crystal & system & theory & remark & energy relative to O on the surface [eV] \\
\hline
subsurface interstitial O under the Si-terminated tetragonal WSi2(112) surface & the most weakly bound atom of an adsorbed layer of 9.7 O atoms/nm² (8 per cell), with the others left on the surface, most stable site 2.15 to 4.3 Å deep & rev-vdW-DF2 & this method missed its lab check on pure metals; the layer reconstructs the surface, and other reconstructions may be lower & 4.12 \\